Computed values

When AlMn3As3 (space group C222_1, no. 20) is calculated with r²SCAN+rVV10, the density is 4.69 g/cm³, the energy above competing phases is 87 meV/atom and the cohesive energy is 3.71 eV/atom.
We ran r2SCAN on HfNa2GeO5 (space group Pna2_1, no. 33) (treated as non-magnetic) and found that its density is 4.85 g/cm³ and its cohesive energy is 5.48 eV/atom.
When Co9Cu3O16 (space group C222, no. 21) is calculated with r²SCAN+U, the density is 6.23 g/cm³ and the energy above competing phases is 5 meV/atom.
When Hf2CdSrO6 (space group Cmcm, no. 63) is calculated with r2SCAN, the density is 8.31 g/cm³, the energy above competing phases is 13 meV/atom and the cohesive energy is 6.47 eV/atom.
We ran r2SCAN on V5Li7S12 (space group P-1, no. 2) and found that its density is 2.98 g/cm³, its energy above competing phases is 20 meV/atom and its cohesive energy is 4.22 eV/atom.
When SnY2Se4 (space group C2/m, no. 12) is calculated with r²SCAN+rVV10, the density is 5.00 g/cm³, the energy above competing phases is 42 meV/atom and the cohesive energy is 4.94 eV/atom.
When Al2Nb3C (space group P4_132, no. 213) is calculated with r2SCAN, the density is 6.41 g/cm³, the energy above competing phases is -24 meV/atom, the cohesive energy is 6.24 eV/atom and the states at Fermi level is 0.29 per eV per atom.
We ran r2SCAN on GeSi2N4 (space group Cc, no. 9) and found that its density is 3.97 g/cm³, its energy above competing phases is 4 meV/atom and its cohesive energy is 5.53 eV/atom.
When NaAgNi3O8 (space group R-3m) is calculated with r²SCAN+U, the density is 4.34 g/cm³ and the energy above competing phases is 165 meV/atom.
When Ir3La5Ba (space group P3m1, no. 156) is calculated with r2SCAN, the density is 7.50 g/cm³, the energy above competing phases is 26 meV/atom, the cohesive energy is 5.41 eV/atom and the states at Fermi level is 0.55 per eV per atom.
When CaMgMo2N4 (space group P-3m1) is calculated with r2SCAN, the density is 6.22 g/cm³, the energy above competing phases is 13 meV/atom and the cohesive energy is 5.34 eV/atom.
We ran r2SCAN on GaBa2Se3 (space group Pma2, no. 28) and found that its density is 4.48 g/cm³, its energy above competing phases is 17 meV/atom and its cohesive energy is 4.23 eV/atom.